First-principles data

Task: estimate the r2SCAN result for Hf3C2S (P63/mmc).
Answer: work of adhesion to Al(111) by r2SCAN 0.74 J/m²

Task: estimate the r2SCAN result for Al2Cu4Y (I4/mmm).
Answer: work of adhesion to Al(111) by r2SCAN 2.65 J/m²

Q: What does r2SCAN give for Cd2Ca (Imma)?
A: The work of adhesion to Al(111) by r2SCAN is 1.17 J/m², the energy of the interface with Al(111) by r2SCAN is 0.39 J/m² and the wetting ratio with Al(111) by r2SCAN is 0.619.

Q: What does r2SCAN give for C49 HfSi2 (Cmcm) (partner: Al(111), face: (0 0 1))?
A: The work of adhesion to Al(111) by r2SCAN is 1.68 J/m², the wetting ratio with Al(111) by r2SCAN is 0.89 and the energy of the interface with Al(111) by r2SCAN is 0.80 J/m².